First-principles data

1. CaMg4Y (F-43m, no. 216), substitutional manganese on the magnesium site, 1/16 substitution: optB86b-vdW (remark: doubtful) net μ_spin per cell 3.983 μB
2. ZnIn2S4 (zinc thioindate), neutral zinc-site vacancy in a sheet, 28-atom simulation cell: PBE+D3 net μ_spin per cell 1.936 μB, maximum spin magnetic moment on a single atom 0.617 μB
3. LaAlO3 (Imma), Zr substituting for La, 1 in 8: GGA-PBEsol net μ_spin per cell 0.999 μB
4. Al4PAs2Sb (R3m), Si substituting for Sb, 1 in 4: HSE (remark: doubtful) net μ_spin per cell 0.000 μB, maximum spin magnetic moment on a single atom 0.000 μB
5. Y2H6P3F3 (P321), neutral F vacancy, 42-atom cell: GGA-PBE net μ_spin per cell 1 μB, maximum spin magnetic moment on a single atom 0.061 μB
6. Sc2H3P3O9 (P63/m, no. 176), neutral hydrogen-site vacancy, 34-atom simulation cell: GGA-PBE net μ_spin per cell 1 μB, maximum spin magnetic moment on a single atom 0.098 μB
7. HfSSe (P3m1, no. 156), substitutional chlorine on the selenium site (site 1 of 4), dopant: Cl, 25%: r²SCAN (remark: doubtful) net μ_spin per cell 0.409 μB, maximum spin magnetic moment on a single atom 0.199 μB
8. Al4Se3S (P3m1), Ge substituting for Al (site 3 of 4), 1 in 16: r²SCAN+D3(BJ) (remark: doubtful) net μ_spin per cell 0.099 μB, maximum spin magnetic moment on a single atom 0.003 μB
9. beta-trigermanium tetranitride (P63/m, no. 176), neutral nitrogen-site vacancy (site 1 of 2), 28-atom simulation cell: GGA-PBE (remark: doubtful) net μ_spin per cell 0.499 μB, maximum spin magnetic moment on a single atom 0.060 μB
10. SnPtS3Se (Pm, no. 6), substitutional vanadium on the tin site, 1/4 substitution: DFT-LDA net μ_spin per cell 1.077 μB, maximum spin magnetic moment on a single atom 1.295 μB
11. Zn4Si3GeN8 (P1, no. 1), substitutional carbon on the nitrogen site (site 6 of 8), 1/16 substitution: mBJ net μ_spin per cell 1 μB, maximum spin magnetic moment on a single atom 0.359 μB
12. KNaSe (F-43m, no. 216), substitutional antimony on the selenium site, 1/8 substitution: r²SCAN+D3(BJ) net μ_spin per cell 1 μB, maximum spin magnetic moment on a single atom 0.450 μB
13. rocksalt lead monotelluride (Fm-3m, no. 225), neutral lead-site vacancy, 32-atom simulation cell: DFT-LDA (remark: doubtful) net μ_spin per cell 0.446 μB, maximum spin magnetic moment on a single atom 0.030 μB
14. LiSr2CoN2 (P42/mnm, no. 136), substitutional magnesium on the lithium site, 1/4 substitution: AM05+U (remark: doubtful: the moment doesn't fit the electron count, so bands are partly filled on this k-mesh) net μ_spin per cell 7.845 μB, maximum spin magnetic moment on a single atom 1.873 μB
15. KNaMg2F6 (P4/mmm, no. 123), substitutional oxygen on the fluorine site (2-fold site), dopant: O, 16.7%: DFT-LDA net μ_spin per cell 1 μB, maximum spin magnetic moment on a single atom 0.716 μB
16. GaAlN2 (P3m1, no. 156), neutral gallium-on-nitrogen antisite defect (next to 3 Al and 1 Ga), 36-atom simulation cell: GGA-PBE net μ_spin per cell 2 μB, maximum spin magnetic moment on a single atom 0.417 μB